{"formula": "Pt4Ag3Sn", "sg": "I4/mmm, no. 139", "case": "(110) plane strained biaxially by +1.2%", "xc": "HSE", "calculated band-gap energy [eV]": 0.00}
{"formula": "FeCo3N", "sg": "Pm-3m, no. 221", "case": "[110] axis strained by +2.4%, remaining dimensions unchanged", "xc": "GGA-PBEsol", "net magnetization [μB per atom]": 1.48}
{"formula": "Mg4TiAg5", "sg": "P4/mmm, no. 123", "xc": "LAK", "density of states N(E) averaged over approximately E_F ± 0.2 eV [states/eV per atom]": 0.405, "spin polarisation in the vicinity of the Fermi level [%]": 10.04, "largest on-site spin moment [μB]": 0.878}
{"formula": "C3H5N9", "sg": "P-1, no. 2", "case": "(001) plane strained biaxially by +2%", "xc": "r2SCAN+D3(BJ)", "energy relative to the unstrained structure [meV per atom]": 0.970, "mean biaxial stress (tension positive) [GPa]": 0.787}
{"formula": "NbNi4", "sg": "I4/m, no. 87", "xc": "GGA-PBEsol", "density of states N(E) averaged over approximately E_F ± 0.2 eV [states/eV per atom]": 1.180, "arithmetic mean of the Voigt and Reuss shear moduli [GPa]": 81.53, "Young's modulus (Voigt–Reuss–Hill average) [GPa]": 218.8, "stiffness matrix element C11 [GPa]": 318.7, "stiffness matrix element C12 [GPa]": 175.5, "stiffness matrix element C13 [GPa]": 197.4}
{"formula": "NaZn2AlSe4", "sg": "Ama2", "xc": "r2SCANh", "calculated band-gap energy [eV]": 1.93}
{"formula": "SrMg2Au2Al2", "sg": "R-3m", "xc": "GGA-PBEsol", "average volume per atom [Å3/atom]": 22.0}
{"formula": "Sr6Ga2O", "sg": "Fm-3m", "xc": "r²SCAN", "ΔE_f [eV/atom]": -0.77}